Computed values

| formula | case | method | remark | relaxation contribution to the Al 2p3/2 chemical shift with respect to the substrate peak [eV] |
|---|---|---|---|---|
| AlN(0001), with three F for every four top Al atoms | surface Al atom (bonded to 3 N, and to Cl of the adsorbate; 1.7 Å below the adsorbate-free surface's top heavy atom; one of 2 alike) beside intact adsorbed ZrCl4, coverage 1.00 per nm² | r2SCAN ΔSCF on r2SCAN+rVV10 geometries | its lab check passed, but had no case like this; the slab has an unscreened polarization field; a bond of the surface opens | 0.07 |